Calculated properties

K2NiF4-type Ca₂SiO₄, tungsten-on-calcium substitution, 1 in 10 | r²SCAN | lattice parameter a 3.541 Å | c 11.78 Å | average of the 9 shortest interatomic distances from the doping site 2.510 Å | relative variation of the volume per atom -0.259 %
Ta3Fe in Pm-3n | r²SCAN | lattice parameter a 5.048 Å
NbRh in Pmma, orthorhombic, indium-on-niobium substitution (site 1 of 2), 1 in 12 | r²SCAN | lattice parameter a 13.70 Å | unit cell dimension b 2.867 Å | c 4.813 Å | average of the 12 shortest interatomic distances from the doping site 2.831 Å | relative variation of the volume per atom 0.687 %
PbS in P6₃/mmc, hexagonal, bismuth-on-lead substitution, 1 in 18 | r²SCAN | lattice parameter a 4.121 Å | c 7.346 Å | average of the 6 shortest interatomic distances from the doping site 2.872 Å | relative variation of the volume per atom 0.058 %
CdSiPAs in I2₁2₁2₁, orthorhombic, tin-on-silicon substitution, 1 in 10 | r²SCAN | lattice parameter a 5.784 Å | unit cell dimension b 5.861 Å | c 10.83 Å | average of the 4 shortest interatomic distances from the doping site 2.544 Å | relative variation of the volume per atom 1.809 %
TiMoAl₆ in P4/mmm, tetragonal | r²SCAN | lattice parameter a 3.792 Å | c 8.416 Å
MnRh₂In in Fm3̄m, cubic, lead-on-indium substitution, 1 in 8 | r²SCAN (remark: not the ground state) | lattice parameter a 6.262 Å | average of the 8 shortest interatomic distances from the doping site 2.725 Å | relative variation of the volume per atom 0.597 %
InGaWO₆ in P4̄2₁m, tetragonal | HSE | lattice parameter a 4.689 Å | c 9.230 Å | crystal density 7.600 g/cc | average nearest-neighbor distance ⟨d_NN⟩ 1.934 Å | minimum atomic pair distance r_min 1.891 Å